DFT results

Crystal, Space group, System, Functional, Remark, Result
bare monoclinic HfO2(-111), -, "C atom (bonded to O and Mo, and to O of the surface) of intact adsorbed Mo(CO)6, coverage 0.76 per nm²", r²SCAN on r²SCAN+rVV10 geometries, "less sure, as electrons probably drifted into a level that the hole pulls down", "C Bader charge (core-hole state, incl. hole charge) 0.39 e; screening electrons gained by the adsorbate with the core hole (Bader count, which overstates charge transfer) 0.69"
non-crystalline InGaZnO4, -, "O atom (bonded to 1 Ga and 2 Zn; to 1 Ga and 3 Zn without the defect; 3.01 Å from the defect) at interstitial H (charge +1; as a hydroxyl; nearest metals Ga at 2.3 Å, Zn at 2.4 Å, Zn at 2.6 Å, In at 2.8 Å and In at 2.8 Å)", DFT-r2SCAN, such values missed their lab check; a learned potential made the glass; includes a lasting rearrangement of the glass, C_Q (e²qQ/h) of ¹⁷O 5.31 MHz; EFG asymmetry parameter η 0.86
beta-Ga2O3, -, "O_i, charge -2, Cs symmetry, atom: the defect's O, with 4 Ga and 3 O as neighbours", HSE06 at r²SCAN's lattice, -, "Einstein wavenumber ν̃_E in the stiffest direction with the remaining atoms held fixed (supercell of 80 sites, one k-point) 520 cm⁻¹"
non-crystalline SiO2 carrying 4.1 OH per nm² of surface, -, "C atom (in C4H10OSi; bonded to 2 H and 2 C) of the adsorbed product of the step O-H* + O-Si(nPr)(OMe)2* → (O)2Si(nPr)(OMe)* + MeOH (earlier: Si(nPr)(OMe)3 binds at O-H and loses OMe as MeOH), θ = 0.69 nm⁻²", r²SCAN+rVV10, "one small patch, and a learned potential made the glass; the surface is metastable, as it has a lower form; the product may have lower forms", carbon–hydrogen bond length 1.09 Å; C-C bond length (min) 1.52 Å; longest C–C bond 1.53 Å; z − z(top heavy atom of the adsorbate-free surface) 3.0 Å
"atomic F adsorbed on hydroxylated α-Al2O3(1-102), with 4.1 terminal OH and 4.1 bridging OH per nm²", -, θ = 0.82 nm⁻², rev-vdW-DF2//r²SCAN+rVV10, not checked against measurements; a bond of the surface opens, ΔE_ads (negative means binding) -3.42 eV; E_ads (vs. ½ F2) -2.25 eV
gas-phase dissociative ionization e⁻ + BH2Me → BHMe⁺ + H + 2 e⁻, -, -, B2GP-PLYP-D3(BJ)//ωB97X-D3(BJ), not checked against measurements, thermochemical reaction threshold ΔE(0 K) 11.30 eV
beta-Si3N4, -, "Fe_i, charge +1, spin 3/2, about S6 symmetry, nucleus: N with 3 Si at 1.75 to 1.76 Å, 2.44 Å from the atom with the most spin, mean of 6 alike", DFT-HSE06, -, p contribution to the site's PAW-sphere spin magnetisation 0.009 electrons
reaction Ir(Cp)* + O* → Ir* + cyclo[CH(O)CHCHCHCH]* on Ir(211), -, -, harmonic transition-state theory on rev-vdW-DF2, "this method missed its lab check on barriers; the saddle is only one stage's, and another may be higher; a much lower path may exist; DFT didn't follow the whole path", "log10 of the site-normalized forward rate constant in s⁻¹ at unit coverages, 200 °C -11.1; log10 of the site-normalized forward rate constant in s⁻¹ at unit coverages, 300 °C -7.0; log10 of the site-normalized forward rate constant in s⁻¹ at unit coverages, 400 °C -4.1; log₁₀(k_−1/s⁻¹), reverse step, per site with θ = 1 for each reacting adsorbate, T = 300 °C 1.8"
the gas-phase dissociative electron attachment e⁻ + SnCl2(NEtMe) → SnCl2 + NEtMe⁻, -, -, B2GP-PLYP-D3(BJ)//ωB97X-D3(BJ), not checked against measurements, thermochemical reaction threshold ΔE(0 K) 0.49 eV
interstitial H near the interface of HfO2 on In-terminated InP(001), -, "1.5 Å into the InP from interface 2, the lower cation-terminated (001) face of InP against HfO2, bonded to 1 P at charge +1, bonded to 1 P at charge -1, Fermi level at the VBM of InP, against H2 molecules", DFT-HSE06, one site in one model; not checked against measurements, formation energy (q = +1) -1.08 eV; formation energy (q = -1) 2.33 eV
"Si(100)-2×1:H, with a single H on every dimer atom", -, "reaction BCl3 → BCl2* + Cl* (opening one of the surface's Si-Si bonds), 1.18 nm² of surface per supercell", r²SCAN+rVV10, -, "dTS(B–Si) of the bond formed in the reaction 2.92 Å; dTS(Cl–Si) of the bond formed in the reaction 2.17 Å; dTS(B–Cl) of the bond cleaved in the reaction 2.60 Å; Si-Si distance at the transition state, for a bond that the reaction breaks 2.79 Å; TS imaginary frequency (lower bound) 167 cm⁻¹"
CH3C(CH)CH* → CH3CCH* + CH* on W(110), -, -, r²SCAN+rVV10//rev-vdW-DF2, the same calculation in rev-vdW-DF2 missed its lab check, activation barrier relative to the adsorbed reactant 0.08 eV
ferroelectric NbLiO3, R3c, Ni_i, DD-RSH-CAM, a lower state may be missing; a charge may not be stable; this method missed its lab check on levels, "PL FWHM (300 K, electron capture, initial charge +3) 0.71 eV"
amorphous indium gallium zinc oxide with an atomic ratio of In:Ga:Zn = 4:1:1, -, "Zn atom (bonded to 4 O; 2.85 Å from the defect) at an O vacancy (charge +2; the missing O was bonded to 2 In and 2 Zn; nearest metals In at 2.0 Å, Zn at 2.4 Å, In at 2.7 Å, Zn at 2.8 Å and In at 3.4 Å)", DFT-r2SCAN, such values missed their lab check; a learned potential made the glass; includes a lasting rearrangement of the glass, ⁶⁷Zn quadrupole coupling C_Q (eQV_zz/h) -29.9 MHz; EFG asymmetry parameter η 0.70
H-terminated Si0.5Ge0.5(100)-(2×1) (one H per dimer atom), -, "band of the Si-H stretch of SiH bonded to three Ge (one mode per cell) at the reacting site after the step Si-H* + Hf(NMe2)4 → Si-Hf(NMe2)3* + HNMe2, computational cell 1.2 nm² in area", rev-vdW-DF2, one random arrangement of the alloy; the product may have lower forms, avg. bond length (stretching bonds) 1.511 Å
RuO3(OH)* → RuO3* + OH* on Ru(10-15), -, -, harmonic transition-state theory on optB88-vdW//rev-vdW-DF2, the same calculation in rev-vdW-DF2 missed its lab check on barriers, "base-10 logarithm of the forward reaction rate constant in s⁻¹ at 200 °C 10.5; base-10 logarithm of the forward reaction rate constant in s⁻¹ at 300 °C 11.0; base-10 logarithm of the forward reaction rate constant in s⁻¹ at 400 °C 11.4; log₁₀(k_−1/s⁻¹), reverse step, per site with θ = 1 for each reacting adsorbate, T = 300 °C 4.9"
InP (space group F-43m) doped with 6.1×10²⁰ cm⁻³ Mg occupying 3.12% of the In sublattice, -, "periodic impurity array (q = 0), undoped r2SCAN+rVV10 latt. params., w/o SOC", TASK on r²SCAN geometries, not checked against measurements, "root-mean-square matrix element for hole scattering by dopants, multiplied by the cell volume, at wavevector transfer 0.53 Å⁻¹ and 0.23 eV from the band edge 19 eV Å³"
"short-circuited Ag/PbTiO3/Ag heterostructure (tetragonal P4mm film, all layers (001)-oriented)", -, "17 cation planes thick, ending in TiO2, fcc Ag strained to fit the film, abrupt single-domain model", LDA on r²SCAN+rVV10 geometries, "the same calculation in HSE06 missed its lab check; the electrode is strained by up to 5.0%; carriers spilled into the film in r2SCAN+rVV10, so barriers and fields reflect a pinned band edge, not the interface", conduction-band offset from the electrode Fermi level (P away from the interface) 0.55 eV; n-type SBH (polarization into the interface) -0.49 eV; hole barrier height for polarization directed away from the interface 0.99 eV; hole injection barrier at the electrode to which the polarization points 2.03 eV
PdSi, Pnma, Pd_Si, PBEsol + dilute-defect thermodynamics with r²SCAN vibrations, not checked against measurements, base-10 logarithm of the equilibrium number of defects per lattice site at 400 °C in the stoichiometric compound -11.4; log₁₀ of the thermal-equilibrium defect concentration per lattice site at 400 °C for an 0.2 at.% Pd excess -2.8; log₁₀ of the thermal-equilibrium defect concentration per lattice site at 400 °C for an 0.2 at.% Si excess -19.7
GaMe3 adsorbed on bare rutile SnO2(110), -, "coverage 0.78 per nm², intact", HSE06-D3//r²SCAN+rVV10, "not checked against measurements; depends on the slab's thickness; at best metastable, as a reacted form is lower in r2SCAN+rVV10", ΔE_ads (negative means binding) -1.30 eV
"near-interface oxygen vacancy in a-SiO2/a-InGaZnO4, structural model 2", -, "a-InGaZnO4 side of interface 2, d = 0.5 Å", DFT-r2SCAN, one site in one model; one charge is only metastable; the glass itself may hold the carrier; the defect moves or rebonds away from this site; a lower structure may be missing; the same calculation in HSE06 missed its lab check, "Et − Ev (+2/0), a-InGaZnO4 2.31 eV"
diamond (C), -, "Ga_C, net magnetization 1 μB (q = 0), 0 μB (q = -1)", HISS, this method missed its lab check, charge-state transition level (0/-) referenced to the VBM 1.20 eV; charge-state transition level (0/-) under the CBM 4.81 eV
polar orthorhombic (Pca21) HfO2 with Nb on 3.12% of the cation sites and N on 1.56% of the anion sites, -, "stress-free, one quasi-random Hf31NbO63N cell", r²SCAN+rVV10, not checked against measurements, cell length a 5.231 Å; b 5.013 Å; unit-cell dimension along the c axis 5.043 Å
amorphous indium gallium zinc oxide with an atomic ratio of In:Ga:Zn = 3:1:2, -, "O atom (bonded to 4 In; 3.05 Å from the defect) at an O vacancy holding one H (charge -1; as H on metal; the missing O was bonded to 2 In, 1 Ga and 1 Zn; nearest metals Zn at 1.9 Å, Ga at 2.0 Å, In at 2.1 Å, In at 2.4 Å and Ga at 3.4 Å)", DFT-r2SCAN, "such values missed their lab check; a learned potential made the glass; it may ionize in a larger cell; metals trap two of the electrons, and in HSE06 such forms are almost never as stable as charge +1; the sign means little, as η is near 1", C_Q (e²qQ/h) of ¹⁷O -2.12 MHz; EFG asymmetry parameter η 0.98